Calculated properties

Compound	Space group	Case	Theory	Thermopower at 600 K for a doping level of 1e+18 cm⁻³ [μV K⁻¹]	Thermopower at 600 K for a doping level of 1e+19 cm⁻³ [μV K⁻¹]	Thermopower at 600 K for a doping level of 1e+20 cm⁻³ [μV K⁻¹]	Thermopower at 600 K for a doping level of 1e+21 cm⁻³ [μV K⁻¹]
Sr3B2N4	Pm-3m	holes	r²SCAN + SOC	667	469	275	106
In2Se2S	C2/m	holes	HSE06 + SOC	719	521	322	128